| Crystal | Symmetry | Theory | Result |
|---|---|---|---|
| wurtzite MgS | P63mc | DFT-r2SCAN | maximum longitudinal thickness-mode coupling k_t² 6.7 %; d_33,max 12.4 pC/N; highest effective piezoelectric constant e_33 along any direction 0.61 C/m2; maximum longitudinal piezoelectric voltage coefficient 177.6 mV m/N; hydrostatic charge constant (d_h) 1.2 pC/N; maximum shear piezoelectric coefficient over all crystal orientations 15.9 pC/N |
| tetragonal Sr4BiSbO | I4mm | DFT-r2SCAN | maximum longitudinal thickness-mode coupling k_t² 11.7 %; max. longitudinal piezoelectric d coefficient 22.4 pC/N; maximum longitudinal piezoelectric stress coefficient 1.09 C/m2; maximum longitudinal piezoelectric voltage coefficient 125.6 mV m/N; hydrostatic charge constant (d_h) 12.8 pC/N; maximum shear piezoelectric coefficient over all crystal orientations 20.8 pC/N |
| orthorhombic Mg2TaN3 | Cmc21 | DFT-r2SCAN | maximum longitudinal thickness-mode coupling k_t² 15.4 %; d_33,max 24.4 pC/N; highest effective piezoelectric constant e_33 along any direction 1.56 C/m2; maximum longitudinal piezoelectric voltage coefficient 174.2 mV m/N; hydrostatic charge constant (d_h) 6.0 pC/N; maximum shear piezoelectric coefficient over all crystal orientations 27.8 pC/N |